When Ca2Ga2GeO7 [P21] is calculated with r²SCAN shifted to the HSE06 gap, the onset of direct absorption at 1 per μm is 5.12 eV, the theoretical onset above band gap is 0.13 eV, the onset of direct absorption at 10 per μm is 5.82 eV, the direct absorption at 589 nm is 0.00 per μm and the efficiency of an ideal solar cell 0.5 μm thick by direct absorption is 0.0 %.